{"formula": "gallium(III) nitride", "case": "gallium vacancy paired with a sulfur-for-nitrogen substitution, charge -2, Cs symmetry, local vibrational mode: the 3rd highest of 4, in a phonon gap", "xc": "r2SCAN", "remark": "its lab check passed, but had no case like this", "isotope shift of the harmonic wavenumber (³⁴S in place of ³²S at the defect's S) [cm-1]": -5.3}
{"formula": "2H-tungsten disulphide", "sg": "P63/mmc", "case": "interstitial hydrogen paired with a niobium-for-tungsten substitution, 2H polytype, at the measured lattice, charge 0, C2v symmetry, local vibrational mode: the 2nd highest of 5", "xc": "r2SCAN", "isotope shift of the harmonic wavenumber (D in place of the defect's H) [cm-1]": -463.4, "harmonic H/D wavenumber ratio (D in place of the defect's H)": 1.411}